Computed values

Within PBEsol+D3(BJ)-ATM, zinc-blende AlAs (110) (16.2 Å thin film) is found to have a computed smallest valence-to-conduction band gap at the same k-point of 1.425 eV. In experiments on bulk AlAs (F-43m), the smallest direct gap is 3.13 eV (Γ point).
A neutral O vacancy in yttrium bismuth oxide (Y$_2$BiO$_2$) (space group I4/mmm) (25-atom simulation cell) was studied in r²SCAN+D3(BJ)-ATM, where its electronic DOS in a window of about ±0.4 eV centered on the Fermi energy equals 0.226 states/eV per atom.
The (100) surface of LaAlO3 (space group I4/mcm) (8.1 Å film) was studied in DFT (PBE), where its mean distance to the closest neighbouring atom equals 1.976 Å, its film thickness (nucleus to nucleus) equals 7.394 Å and its minimum nearest-neighbour distance equals 1.829 Å.
Within DFT (PBEsol), Pt$_5$NiGe$_3$Si (010) (space group Amm2) (3.5 Å thin film) is found to have a mean distance to the closest neighbouring atom of 2.318 Å, a film thickness (nucleus to nucleus) of 4.250 Å and a minimum nearest-neighbour distance of 2.188 Å.
Li$_2$TeO$_3$ (space group C2/c) was studied in PBE+D3(BJ), where its mean interlayer spacing ⟨d⟩ equals 6.498 Å.
Within PBE0@PBE, the (010) surface of yttrium indium nitride (YIn$_2$N$_3$) (space group Immm) (9.6 Å thin film) is found to have a computed bandgap of 2.0 eV.
Ca$_2$NF (space group R-3m) was studied in DFT (PBE), where its mean atomic volume equals 16 Å3/atom.
The (010) surface of MnP-type PdSi (space group Pnma) (3.5 Å film) was studied in DFT (PBE), where its surface energy equals 1.2 J/m2.
A neutral O vacancy (next to 1 Al and 3 Ga) in Ga$_2$Al$_2$SiO$_8$ (space group C2/m) (39-atom simulation cell) was studied in optB88-vdW, where its computed widest band gap in the vicinity of the Fermi level equals 2.927 eV and its computed energy gap between occupied and unoccupied states equals 2.927 eV.
Within r²SCAN+D3(BJ), aluminum niobium oxide (AlNbO$_4$) (space group Pbcn) (remark: doubtful: it includes the strain energy of another functional's geometry) is found to have a heat of formation of -3.1 eV/atom.
L10 PdPt (101) (11.2 Å thin film) was studied in DFT-LDA, where its WF equals 5.8 eV.
Within DFT (PBEsol), a (11-20) thin film of KCaCO$_3$F (t ≈ 8 Å, outermost O atoms replaced with Se) is found to have a mean distance to the closest neighbouring atom of 1.818 Å, a thickness t measured between outermost atomic centres of 8.568 Å and a distance from a substituted site to the nearest host atom in the film of 1.874 Å.
Within CHGNet 0.3.0 (machine-learned potential), anatase-type SnO$_2$ (110) (4.3 Å thin film) is found to have a surface energy of 1.2 J/m2.
Within PET-MAD-S 1.6+D3(BJ) (machine-learned potential), hafnium platinum selenide (HfPtSe$_4$) (space group C2/m) is found to have a mean atomic volume of 24 Å3/atom.
TiPtSiGe (100) (space group Pmn2$_1$) (5.4 Å thin film) was studied in DFT (PBEsol), where its WF equals 4.6 eV.
Sc$_2$TiSiO$_7$ (010) (space group Cm) (4.4 Å thin film) was studied in RPBE, where its ionization potential (IP) equals 4.9 eV.